[r2SCAN+rVV10//rev-vdW-DF2] N₂H₄* decomposition to 2 NH₂* on the (321) surface of molybdenum already carrying 2.4 cyclopentadienyl (Cp) groups per square nanometer, 1.67 nm² cell (remark: the same calculation in rev-vdW-DF2 missed its lab check on clean surfaces' barriers; the layer rearranges into a lower form than its reference; the layer has a lower arrangement that the search missed): reverse activation barrier from the separately adsorbed products = 3.94 eV